## MoP (space group P-6m2, #187), Ni impurity, rich limits from the elemental reference phases or the onset of spontaneous vacancy formation, neglecting secondary compound phases
optB86b-vdW on r2SCAN geometries results
remark: not checked against measurements
equilibrium interstitial diffusion activation energy Q in the Mo-rich limit, measured from its lowest-energy site: 2.95 eV
equilibrium interstitial diffusion activation energy Q in the P-rich limit, measured from its lowest-energy site: 3.88 eV

## β-Si3N4(0001) terminated with 6.0 NH2 and 6.0 NH groups per nm², reaction N-H* + N-B(NH2)2* → (N)2B(NH2)* + NH3 (condensation; following N-H* + BCl3 → N-BCl2* + HCl and then N-BCl2* + NH3 → N-BCl(NH2)* + HCl and then N-BCl(NH2)* + NH3 → N-B(NH2)2* + HCl; the grafted B is bonded to one NH of the surface), 1.50 nm² supercell
HSE06-D3(BJ)//r2SCAN+rVV10 results
remark: not checked against measurements; a higher saddle may lie on the way; the saddle covers only part of the step
Ea: 1.61 eV
ΔE‡_rev (adsorbed products → TS): 0.47 eV

## fluorinated monoclinic HfO2(-111), with 18.3 F per nm², C atom (bonded to 3 H and Al; one of 2 alike) of intact adsorbed AlMe2(OiPr), coverage 0.76 per nm²
PBEsol ΔSCF on r2SCAN+rVV10 geometries results
remark: not checked against measurements; the surface is metastable, as it has a lower form; a bond of the surface opens
C 1s core-electron binding energy shift (ΔCEBE) relative to C attached to 3 H and Al in an isolated (CH3)2AlOCH(CH3)2 molecule: -0.18 eV

## fluorinated α-Al2O3(0001), with 15.3 F per nm², ligand transfer F* + TiCl4 → Cl* + TiFCl3, which hands Cl to a top Al atom (originally bonded to 3 O and 3 F; already with 1 Cl in place of as many F), 1.37 nm² cell
HSE06-D3(BJ)//r2SCAN+rVV10 results
remark: not checked against measurements
reactant adsorption energy before reaction (negative means binding): -0.53 eV
reaction energy ΔE = E(separated products) − E(separated reactants), lowest-energy surface structure found: 0.98 eV

## amorphous gallium zinc oxide with an atomic Ga:Zn ratio of 1:5, O atom (bonded to 1 Ga and 2 Zn; 2.17 Å from the defect) at interstitial H (charge -1; as a hydroxyl; nearest metals Ga at 2.3 Å, Zn at 2.6 Å, Zn at 2.7 Å, Ga at 2.7 Å and Ga at 3.4 Å)
HSE06 on r2SCAN geometries results
remark: such values missed their lab check; a learned potential made the glass; metals trap two of the electrons, and in HSE06 such forms are almost never as stable as charge +1
¹⁷O quadrupolar coupling constant C_Q: 4.83 MHz

## interstitial O near the interface of monoclinic HfO2(001) on amorphous SiO2, 6.3 Å into the monoclinic HfO2 from interface 1, bonded to 3 Hf + 1 O at charge +2, bonded to 3 Hf at charge -2
TASK results
remark: one site in one model; the same calculation in HSE06 missed its lab check
defect level (+2/0) measured from the valence band edge of monoclinic HfO2: 0.60 eV

## N(CH3)4⁺-assisted Si–Ge cleavage by aqueous OH⁻ in the SiH(GeH3)2-GeH3 model of SiGe, 3 extra explicit H2O, [preassociated etchant] = 1 M, associative mechanism
ωB97M-V/SMD//B3LYP-D4 results
remark: this method missed its lab check
electronic energy change on forming the reactant complex from the isolated reactants: -30.8 kJ mol⁻¹
relative electronic energy of TS1 (Si–O bond forming, separated reactants = 0): -20.9 kJ mol⁻¹
electronic energy of formation of the first intermediate (adduct) from the isolated reactants: -45.2 kJ mol⁻¹
electronic energy of the post-cleavage intermediate Int2 (new ligand on the central atom) relative to the separated-reactant asymptote: -50.0 kJ mol⁻¹
electronic energy of the hydrogen-transfer transition state (TS3) referenced to the infinitely separated reactants: -25.4 kJ mol⁻¹
ΔE_elec of the product complex vs. separated reactants: -105.1 kJ mol⁻¹

## amorphous indium zinc oxide with an atomic In:Zn ratio of 1:3, O atom (neighbours Zn at 1.88 Å (which has 4 O), Zn at 1.94 Å (4 O), Zn at 1.97 Å (4 O), Zn at 1.99 Å (4 O)), quenched, defect-free, sample ID 6
r²SCAN results
remark: not checked against measurements; a learned potential made the glass
O 1s XPS binding energy shift (initial-state approximation) referenced to the mean of all O sites in the defect-free film: 0.20 eV

## amorphous gallium zinc oxide with an atomic Ga:Zn ratio of 1:1, O atom (bonded to 2 Ga and 1 Zn; 2.98 Å from the defect) at an O vacancy holding two H (charge +2; as one H on metal and a hydroxyl; the missing O was bonded to 2 Ga and 1 Zn; nearest metals Ga at 1.9 Å, Ga at 1.9 Å, Ga at 3.5 Å, Zn at 3.8 Å and Ga at 3.8 Å)
LAK on r2SCAN geometries results
remark: such values missed their lab check; a learned potential made the glass; includes a lasting rearrangement of the glass
¹⁷O quadrupolar coupling constant C_Q: 3.97 MHz

## ordered Hf0.5Zr0.5O2 (space group Pc, #7), strontium-tantalum pair (SrHf–TaHf), polar orthorhombic phase, Hf and Zr in alternate (001) planes, charge -2, spin 1/2, about C1 symmetry, nucleus: Ta with 7 O at 2.02 to 2.33 Å, part of the defect and with the most spin
PBEsol on HSE06 geometries results
remark: transition-metal guests' couplings missed their lab check; the orbital term is left out, and may be large; the isotropic part lacks core polarization
dipolar hyperfine coupling constant of ¹⁸¹Ta (T in A∥ = a_iso + 2T): -61.6 MHz

## five-coordinate site of GaF3(01-12), ligand transfer F* + SiCl4 → Cl* + SiFCl3, which hands Cl to a top Ga atom (originally bonded to 5 F; already with 1 Cl in place of as many F), 2.01 nm² surface cell
r2SCAN+rVV10 results
remark: other bonds change too; the saddle covers only a later part of the step
Cl-Ga separation at the saddle point (bond formed in the reaction): 2.33 Å
Si-F separation at the saddle point (bond formed in the reaction): 1.67 Å
interatomic Si-Cl distance in the activated complex (bond cleaved by the reaction): 2.54 Å
interatomic F-Ga distance in the activated complex (bond cleaved by the reaction): 1.95 Å
lower bound on the imaginary frequency of the transition state: 87 cm-1

## C (space group Fd-3m), Al on C's site next to S on C's site, in its lowest form at each charge
DD-r2SCAN results
(0/-) defect level above the top of the valence band: 4.73 eV
pressure coefficient of the energy separation from the VBM up to the (0/-1) level: 6 meV/GPa
pressure coefficient of EC − ε(0/-1): 0 meV/GPa

## the gas-phase protolysis Zr(CH3O)2Cl2 + CH3OH → Zr(CH3O)3Cl + HCl
PW6B95-D3(BJ)//ωB97X-D3(BJ) results
remark: the same calculation in ωB97M-V missed its lab check on transition metals' reaction enthalpies
enthalpy of reaction at 298 K: 24.2 kJ mol⁻¹

## amorphous GeSe2, reaction Se-Se + H2 → Se-H + H-Se of one molecule with one Se-Se bond, lowest found in a search over such bonds
r2SCAN+rVV10 results
remark: this method missed its lab check on reaction energies; a learned potential made the glass
product-state energy with the free molecule plus empty glass as the zero of energy (negative = more stable): -0.31 eV

## the aqueous cleavage of the Al-O bond of Al(OH)2(H2O)-OSi(OH)3 (a cluster model of a silicate of Al) by H2O2 (keeping its O-O bond), 3 further explicit waters, etchant at 1 mol/L, a path on which the metal first binds the new group
r2SCAN-D4/SMD//B3LYP-D4 results
remark: this method missed its lab check; the metal has fewer neighbors than in many solids, so may react far more easily than its film; the metal may hold too few waters; ωB97M-V's barriers on metals are below measured ones; forms with a further bridge, which can be much lower, were left out
free energy of activation ΔG_act (25 °C, max. rise from reactants or any prior minimum): 52.0 kJ mol⁻¹
log10(k_Eyring/s⁻¹) per bond at 25 °C with 1 mol/L etchant: 3.7

## elementary step SiH4(ads) + I(ads) → SiH3(ads) + HI(ads) on tetragonal MoSi2(112) (Si termination) precovered with 5.6 I nm⁻², surface cell area 1.24 nm²
harmonic transition-state theory on RPBE//rev-vdW-DF2 results
remark: the surface itself rearranges; the search may have missed a lower arrangement of the layer
log10 of the reverse rate coefficient in s⁻¹ per surface site at 300 °C, for unit coverages of the reacting species: -1.2